formula & system & functional & remark & Zn 1s binding energy shift in the initial-state approximation, relative to the Zn mean in the pristine film [eV] & initial-state ΔBE(Zn 1s) vs. the same atom without the defect [eV] \\
\hline
amorphous In-Ga-Zn oxide (In:Ga:Zn = 2:1:3) & Zn atom (bonded to 3 O; 3.88 Å from the defect) at interstitial H (charge -1; as H on metal; nearest metals Ga at 1.6 Å, Zn at 1.9 Å, Zn at 3.1 Å, In at 3.2 Å and In at 3.3 Å) & r2SCAN meta-GGA & not checked against measurements; a learned potential made the glass; usually not the lowest form at this charge; includes a lasting rearrangement of the glass; without the cell's charged background, about 0.2 eV higher per unit of positive charge; with the core hole its sign may differ & 0.54 & 0.02 \\